First-principles data

| Formula | Case | Functional | Remark | Energy of the transition state relative to the neutral dangling bond alone and HCl in the gas [eV] |
|---|---|---|---|---|
| silicon dangling bond back-bonded to three silicon atoms near the interface of HfSiO4 with Si(001) | 0.5 Å into the Si from interface 2, the lower (001) face of Si against HfSiO4, total charge 0, reaction: Si• + HCl → Si-Cl + H | r2SCAN meta-GGA | one path at one site in one model; a route with other bond changes is lower; the released atom ends up bonded, not free; not checked against measurements | 0.74 |